Compound, Symmetry, Method, Result
CF-type calcium monoaluminate, -, r2SCAN, m_e* 0.91 mₑ
UPt2, No. 63, r2SCAN, U spin moment magnitude (with SOC) 1.66 μB